When ZnCdS2 [P3m1, #156] is calculated with r2SCAN, the ΔHf is -0.85 eV per atom.